First-principles data

CaAs$_{2}$O$_{6}$ (No. 15) | r2SCAN | CBM effective mass 0.47 m_e
Hf$_{3}$Ru$_{4}$Ge (No. 47) | HSE06 | calculated band gap E$_{g}$ 0.00 eV
Sr3Au4Ge4 (Immm) | r2SCAN | ε′(633 nm) -8.0 | Im(ε) at 633 nm 12
FeAu (P4/mmm) | r2SCAN | stiffness matrix element C$_{11}$ 226 GPa | stiffness matrix element C$_{12}$ 119 GPa | stiffness matrix element C$_{13}$ 133 GPa | stiffness matrix element C$_{33}$ 209 GPa | stiffness matrix element C$_{44}$ 68.3 GPa | stiffness matrix element C$_{66}$ 31.6 GPa
YU3P4 (Cmmm) | r2SCAN | mean imaginary part of the interband dielectric function from 800 to 2500 nm 14
Ba5In4 (C2/m) | r2SCAN | d$_{NN}$(In–In) 2.87 Å | nearest-neighbour Ba–In distance 3.49 Å
CaLa$_{9}$Cr$_{5}$Ti$_{5}$O$_{30}$ (No. 1) | r2SCAN+U | hole effective mass along a 2.3 m_e | effective hole mass at 14 degrees from the direction perpendicular to the a–c plane 42 m_e
C$_{13}$H$_{15}$F$_{5}$OZn (No. 2) | r2SCAN+rVV10 | enthalpy of formation -0.43 eV atom⁻¹